orthorhombic In2AlNP2 (Imm2, no. 44), (010) face, 7.9 Å thick film by HSE06 hybrid DFT => calculated minimum direct band gap 0.852 eV
MgGa2SiN4 (I-42m) by HSE06 hybrid DFT => calculated minimum direct band gap 4.376 eV
tetragonal germanium ditelluride (GeTe2) (I-42d, no. 122), (110) face, 8.3 Å thick film by HSE12 => calculated minimum direct band gap 0.650 eV
hexagonal ordered In0.5Ga0.5Se0.5Te0.5 (P63mc, no. 186), freestanding sheet, 1L by HISS+SOC => calculated minimum direct band gap 2.588 eV
rhombohedral Li2CaAg2As2 (R-3m, no. 166) by HISS (remark: doubtful) => calculated minimum direct band gap 0.845 eV
orthorhombic ordered Sn0.25Si0.25Ge0.5 (Imm2, no. 44), (010) face, H-terminated 13.6 Å slab by HSE06 hybrid DFT => calculated minimum direct band gap 0.473 eV
cubic KTlCl2 (Fm-3m, no. 225), (110) face, 8.0 Å thick film by HSE06 hybrid DFT => calculated minimum direct band gap 4.348 eV
orthorhombic MgHgZnS3 (Imm2, no. 44), (010) face, 8.0 Å thick film by DFT (PBEsol) => calculated minimum direct band gap 1.593 eV
CdO, (110) film, about 11 Å thick, with Mg for the outermost Cd by HSE03 => calculated minimum direct band gap 2.216 eV
tetragonal Li2PbGeSe4 (I-42m, no. 121) by GW (G0W0@r2SCAN) => calculated minimum direct band gap 2.325 eV
tetragonal CsNaHgTe2 (I-4m2, no. 119), (100) face, 7.1 Å thick film by DFT (PBEsol) => calculated minimum direct band gap 0.440 eV
tetragonal PbFAt (P4/nmm, no. 129), freestanding sheet, number of layers: 2 by DFT (PBEsol) => calculated minimum direct band gap 1.665 eV
BaHfS3 (R-3c) by DFT (PBEsol) => calculated minimum direct band gap 1.020 eV
monoclinic K2SCl6 (C2/m, no. 12), (110) face, 11.1 Å thick film by LDA (VWN) => calculated minimum direct band gap 2.217 eV
rhombohedral InNbO3 (R-3, no. 148), freestanding sheet, 1L by GW (G0W0@r2SCAN) => calculated minimum direct band gap 5.103 eV
weissbergite (thallium antimony sulfide) (P-1, no. 2), (100) face, 8.6 Å thick film by v2-sregTM => calculated minimum direct band gap 1.477 eV; vs observed: bulk TlSbS2 (P-1): smallest direct gap 1.69 eV (300 K, reflectivity)